HSE06 predicts that monoclinic LiAgTiO₃ in C2/c, no. 15 has a calculated least direct gap of 2.16 eV, a calculated band gap with spin-orbit coupling of 2.10 eV, a density of 5.45 g/cm³ and an energy above competing phases of 212 meV/atom.

r2SCAN+rVV10 gives the monoclinic K₃TeSeSCl (100) surface in Pm, no. 6 (remark: may be polar) a surface energy of 0.31 J/m2.

r2SCAN predicts that the hexagonal ε-NbN (10-11) surface has a surface energy of 1.90 J/m2.

r2SCAN predicts that hexagonal ScTiB₄ in P6/mmm, no. 191 (spin-orbit: if heavy) has a resistivity at 300 K of a square wire 8 nm wide in r2SCAN, with any correction for spin-orbit coupling of 18.1 μΩ cm.

r2SCAN, with independent particles predicts that cubic Sc₂TcAl in Fm-3m, no. 225 has a film's extinction coefficient k at 365 nm of 3.22 and a film's refractive index n at 365 nm of 3.20.

r2SCAN+U gives cubic LiCo₄AlO₈ in F-43m, no. 216 a density of 5.28 g/cm³ and an energy above competing phases of -7 meV/atom.

r2SCAN gives Tm8SiP6 in Fm-3m a volume of 23.1 Å³/atom.

HSE06 predicts that Be3P2 in Pmma has a calculated band gap of 1.19 eV.